[harmonic transition-state theory on optB88-vdW//rev-vdW-DF2] reaction Ir(EtCp)* + H* → Ir* + EtCpH* on Ir(100), EtCpH: 1-ethylcyclopentadiene (remark: the same calculation in rev-vdW-DF2 missed its lab check on barriers; only an estimate, as no saddle converged): log10 of the forward rate constant in s⁻¹ (200 °C, per site at unit coverages) = -16.7, log10 of the forward rate constant in s⁻¹ (300 °C, per site at unit coverages) = -11.4, log10 of the forward rate constant in s⁻¹ (400 °C, per site at unit coverages) = -7.6, log10 of the backward rate constant in s⁻¹ (300 °C, per site at unit coverages) = -3.8
[PBE0-D3(BJ)//ωB97X-D3(BJ)] dissociative electron attachment to TaCl₄(hexafluoroacetylacetonate) in the gas phase, giving TaCl₄ + the hexafluoroacetylacetonate anion, hfac: hexafluoroacetylacetonato (remark: not checked against measurements): thermochemical threshold energy at 0 K = 0.17 eV
[r2SCAN] cubic Y2O3 (Ia-3), S migration by the interstitial mechanism, path: the lowest for long-range travel, charge +2 (remark: not checked against measurements): lowest principal value of the saddle's elastic dipole less the ground state's orientation average (positive if it expands the crystal) = -11.6 eV, middle principal value of the saddle's elastic dipole less the ground state's orientation average (positive if it expands the crystal) = -2.1 eV, highest principal value of the saddle's elastic dipole less the ground state's orientation average (positive if it expands the crystal) = 10.3 eV
[HSE06 on r2SCAN geometries] amorphous InGaZnO_x (In/Ga/Zn molar ratio 2/3/1), O atom (neighbours Ga at 1.88 Å (which has 4 O), In at 2.13 Å (5 O), In at 2.17 Å (6 O); 2.78 Å from the defect) at an O vacancy (charge +2; the missing O was bonded to 2 In, 1 Ga and 1 Zn; nearest metals In at 2.0 Å, Zn at 2.0 Å, In at 2.4 Å, Ga at 2.6 Å and Ga at 3.6 Å) (remark: such values missed their lab check; a learned potential made the glass): quadrupole coupling C_Q of ¹⁷O = 4.71 MHz, field-gradient asymmetry η = 0.08
[HSE06] gallium nitride, Au dopant on a Ga site, charge -1, spin 1/2, about C3v symmetry, nucleus: N with 3 Ga at 1.88 to 1.90 Å and 1 Au at 2.22 Å, 2.22 Å from the atom with the most spin, mean of 3 alike: isotropic ¹⁴N hyperfine coupling a = 3.41 MHz, axial ¹⁴N hyperfine coupling b (A∥ = a + 2b) = 3.17 MHz, quadrupole coupling eQVzz/h of ¹⁴N = 0.59 MHz, field-gradient asymmetry η = 0.53, net spin on the atom (in its Voronoi cell) = 0.058 electrons, net s spin on the atom (in its PAW sphere) = 0.002 electrons
[r2SCAN with a full core hole] In₂O₃ in the amorphous state, O atom (neighbours In at 2.13 Å (which has 5 O), In at 2.13 Å (5 O), In at 2.26 Å (6 O), In at 2.27 Å (6 O)), melt-quench model no. 5, without defects, 1 eV smearing, energy calibration from the experimental ZnO peak position (remark: not checked against measurements; a learned potential made the glass): peak cross-section of the O K-edge absorption (1st of 3 peaks) = 1.31 Mb, peak cross-section of the O K-edge absorption (2nd of 3 peaks) = 0.69 Mb, peak cross-section of the O K-edge absorption (3rd of 3 peaks) = 0.73 Mb
[HSE06 ΔSCF on r2SCAN+rVV10 geometries] bare 4H-SiC(112̄0), Si atom (in Cl3Si; bonded to 3 Cl, and to C of the surface) of reacted SiCl4 (split into Cl3Si (on C and Si) and Cl (on Si)), adsorbed at an areal density of 0.93/nm² (remark: not checked against measurements; other products may be lower; less sure, as electrons probably drifted into a level that the hole pulls down): core-level Si 2p3/2 binding-energy shift (relative to Si bonded to 4 Cl in gaseous SiCl4) = -1.52 eV
[PBEsol] Σ51 (117)[1-10] symmetric tilt grain boundary in fcc Cu, uniaxial tensile strain along the GB normal, no Poisson contraction, 0 K, 48-site bicrystal, narrowest width 2.5 Å, GB separation 12 Å, cutoff energy 450 eV (remark: not checked against measurements; usually a few % past an instability): ideal tensile strength (the highest normal stress) = 18.7 GPa
[rev-vdW-DF2] Si(100)-(2×1), with one H on each dimer atom, band of the antisymmetric stretch of H bonded to two B (the lower in wavenumber of 2 such; one mode per cell) at the reacting site after the step Si-H* + B2H6 → Si-B2H5* + H2, 1.2 nm² cell (remark: not checked against measurements; the product may have lower forms): infrared intensity (per cell, field normal to the surface) = 39 km/mol
[transition-state theory on r2SCAN+rVV10] otherwise clean adatom-terminated Ge(111)(2×2), reaction Cl* + H* → HCl(g) (recombinative desorption) at an adatom and the nearest rest atom (Ge-Cl and Sn-H), 1.66 nm² supercell (remark: this method missed its lab check on barriers): log10 of the rate constant of crossing the barrier in s⁻¹ (300 °C) = 4.3, log10 of the rate constant of crossing the barrier in s⁻¹ (400 °C) = 5.6, log10 of the rate constant of crossing the barrier in s⁻¹ (500 °C) = 6.6
[r2SCAN] zircon-type hafnium silicate, N dopant on an O site complexed with an Al dopant on a Si site, most stable geometry for each charge state (remark: the supercell may bias an open shell's anisotropy; not checked against measurements): slope of the formation energy with tensile biaxial strain in the (001) plane (charge +3, Fermi level at the valence band top) = -184 meV/%, slope of the formation energy with tensile strain under uniaxial stress along [100] (charge +3, Fermi level at the valence band top, minimum over orientations) = -116 meV/%, slope of the formation energy with tensile strain under uniaxial stress along [100] (charge +3, Fermi level at the valence band top, maximum over orientations) = -59 meV/%
[B2GP-PLYP-D3(BJ)//ωB97X-D3(BJ)] gas-phase dissociative ionization e⁻ + RhCp(CO)(thf) → RhCp(CO)⁺ + THF + 2 e⁻, thf: tetrahydrofuran (remark: not checked against measurements): thermochemical threshold energy at 0 K = 7.99 eV
[r2SCAN+rVV10] clean m-ZrO₂(1̄11), surface O atom (bonded to 2 Zr, and to C of the adsorbate; level with the adsorbate-free surface's top heavy atom) beside intact adsorbed EtCOOH, adsorbed at an areal density of 0.75/nm² (remark: at best metastable, as a reacted form is lower; a bond of the surface opens): shortest bond length O-Zr = 2.17 Å, longest bond length O-Zr = 2.21 Å, bond length O-C (to the adsorbate) = 1.42 Å
[r2SCAN + harmonic transition-state theory] dimolybdenum carbide (Pbcn, no. 60), Cl diffusing interstitially, direction of minimum diffusion coefficient: [010] (remark: not checked against measurements; the lowest interstitial has a host atom off its site, which may take a high barrier to reach; in the undisturbed crystal it would dissolve less, bind to vacancies more strongly and perhaps move faster; the small cell strains the saddle, raising its energy; one saddle of the network is mostly a move of host atoms, with an assumed prefactor; most of the impurity would be trapped at vacancies, so a measured diffusivity would be lower; reaching this path from the most stable site may cost more): log10 of the diffusivity in m²/s (100 °C) = -38.1, log10 of the diffusivity in m²/s (400 °C) = -24.1, log10 of the diffusivity in m²/s (800 °C) = -17.6, activation energy of diffusion (Arrhenius slope at 400 °C) = 2.33 eV, log10 of the diffusion prefactor D0 in m²/s (400 °C) = -6.6
[HSE06 ΔSCF on r2SCAN+rVV10 geometries] fluorinated monoclinic HfO₂(001) surface with 7.6 bridging F atoms per nm², F atom (bonded to C; one of 3 alike) of intact adsorbed CF4, adsorbed at an areal density of 0.95/nm² (remark: not checked against measurements; one of several forms of this termination; the surface is metastable, as it has a lower form): core-level F 1s binding-energy shift (relative to F bonded to C in gaseous CF4) = -0.25 eV
[LDA] calcium-doped tetragonal Hf₀.₇₅Zr₀.₂₅O₂ (space group P42/nmc) with Ca on 6.25% of its cation sites and compensating vacancies on 3.12% of its O sites, cell and ions relaxed to zero stress, single Hf₂₃Zr₇Ca₂O₆₂ SQS cell (remark: not checked against measurements; the tetragonal cell is distorted, and is tetragonal only on average): mean optical permittivity = 5.13